Calculated properties

r2SCAN meta-GGA predicts that calcium cobalt silicide (CaCo2Si2) (I4/mmm) has a ρ of 4.81 g/cm3, an energy relative to competing phases of -48 meV per atom, a cohesive energy per atom of 4.72 eV per atom and a DOS(E_F) of 0.32 per eV per atom.
r2SCAN meta-GGA gives KNbS2 (R3m) a modulus of rigidity of 49 GPa and a Young's modulus E of 122 GPa.
r2SCAN+rVV10 gives Cu2Be3Te4 (P-4m2) an enthalpy of formation of -0.22 eV per atom.
r2SCAN+U gives LiBa4IrW2O12 (P4/mmm) a cell volume per atom of 13.3 Å3/atom.
DFT (PBEsol) predicts that intermetallic LiCaYPd2 (Pnma) has a modulus of rigidity of 22 GPa and a Young's modulus E of 60 GPa.
HSE06 hybrid DFT gives hafnium niobium oxide (HfNb2O7) (C2/c) (remark: without LO-TO splitting) a highest optical phonon frequency at Γ of 962 cm^-1.
DFT (PBEsol) gives calcium indium oxide (Ca3InO4) (Pm-3m) a bulk modulus B of 117 GPa.
perturbation theory (r2SCAN) gives magnesium cadmium antimonide (Mg3CdSb8) (C222) an electronic contribution to the dielectric constant as entered in AMSET of 14.5.
r2SCAN+rVV10 predicts that Zn4TeSe3 (P-43m) has an enthalpy of formation of -0.73 eV per atom.
r2SCAN meta-GGA gives lithium molybdenum nitride (LiMo2N3) (P63/mcm) a net magnetization of 0.17 μ_B/atom.
r2SCAN, from the Fermi surface predicts that Ta3BC2 (Cmcm) has an average plasma frequency ω_p of 4.47 eV.
r2SCAN meta-GGA predicts that the (001) face of K2Hf3O6(O2) (P21/m) (remark: may be polar) has an E_surf of 1.06 J m-2.
an optimally tuned hybrid (PBE-based, with a spin-orbit correction) predicts that thallium rhenium technetium selenide (Tl2ReTcSe4) (R-3) has a calculated smallest vertical gap minus fundamental gap at the optimally tuned hybrid level of 0.00 eV.
r2SCAN+U gives α-Fe2O3 (gap: own, wavelength: 310, thickness: 200) a calculated energy of the absorption threshold above the fundamental gap of 0.04 eV, a calculated Kane energy E_P of the lowest direct interband transition of 0.05 eV, a refractive index at 310 nm of 2.64 and a 310 nm birefringence of 0.237. In the lab, it shows a refractive index of 3.22 (hematite, at 589 nm) and a size of the birefringence of 0.28 (hematite, at 589 nm, uniaxial negative).
r2SCAN+rVV10 predicts that full-Heusler Fe2TiGe (Fm-3m) has a modulus of rigidity of 153 GPa and a Young's modulus E of 378 GPa.
r2SCAN, for the best-conducting or the mean polarisation predicts that zinc scandium titanium nitride (ZnSc8Ti9N18) (P-31m) has a lowest plasmon energy (best-conducting or mean polarization) of 1.81 eV.
r2SCAN+rVV10 gives Na3Sc4NbO6N2 (R-3m) a cell volume per atom of 11.3 Å3/atom.
Boltzmann equation in PET-MAD, on a structure that the potential relaxed and DFT didn't gives lanthanum aluminum tungsten oxide (LaAlWO6) (P312) (temperature: 300) a direction-averaged lattice thermal conductivity at 300 K from the phonon BTE with a machine-learning interatomic potential of 3.12 W m-1 K-1, a largest principal value of the lattice thermal conductivity tensor at 300 K (machine learning interatomic potential, phonon BTE) of 3.24 W m-1 K-1, a smallest eigenvalue of κ_lat (ML potential, phonon BTE, T = 300 K) of 3.06 W m-1 K-1, a κ_ph anisotropy ratio (max/min, 300 K, MLFF + BTE) of 1.06, a mean phonon thermal conductivity κ_ph at 300 K for isotopically pure material (Boltzmann transport, machine-learned force field) of 3.12 W m-1 K-1 and an average phonon linewidth as a percentage of frequency at 300 K from a BTE calculation with a machine learning potential (MLP) of 2.99 %.
Boltzmann equation in r2SCAN predicts that LaSmO2Te (P3m1) (temperature: 300) has a κ_l,avg at T = 300 K (r²SCAN) of 7.6 W m-1 K-1, a lowest directional κ_L at 300 K (r2SCAN, phonon BTE) of 7.41 W m-1 K-1, a lattice thermal conductivity anisotropy ratio κ_max/κ_min at 300 K (BTE, r2SCAN) of 1.08, a ⟨Γ/ω⟩ (phonon BTE, r2SCAN, 300 K) of 2.07 % and an off-diagonal share of the lattice thermal conductivity at 300 K from r2SCAN Boltzmann transport of 1.81 %.
r2SCAN meta-GGA predicts that Cu3SeS2 (I-4m2) has a ρ of 5.09 g/cm3, an energy relative to competing phases of 17 meV per atom, a cohesive energy per atom of 3.60 eV per atom and a DOS(E_F) of 0.82 per eV per atom.
r2SCAN meta-GGA predicts that Nb2MoTcB6 (Amm2) has a modulus of rigidity of 203 GPa and a Young's modulus E of 499 GPa.
r2SCAN meta-GGA predicts that hafnium tantalum oxide (HfTa3O6) (R-3) (temperature: 300) has a lattice thermal conductivity along the most conductive direction at 300 K (BTE, r2SCAN) of 14.48 W m-1 K-1, a mean κ_lat at 300 K with no phonon–isotope scattering (r2SCAN phonon BTE) of 13.07 W m-1 K-1, a proportion of heat-carrying phonon scattering due to four-phonon interactions in an r2SCAN BTE calculation at 300 K of 2.9 %, a Λ_50 at 300 K (phonon BTE, r2SCAN) of 153.6 nm, a r2SCAN-BTE κ_l ∥ a at 300 K of 12.35 W m-1 K-1 and a b-axis κ_l at T = 300 K obtained by solving the BTE with the r²SCAN functional of 12.35 W m-1 K-1.
r2SCAN meta-GGA predicts that the (112) surface of NbV2Si (P42/mmc) has an electron work function of 3.79 eV.
r2SCAN meta-GGA gives Ti2MnNi3Sb3 (Amm2) a bulk modulus B of 127 GPa.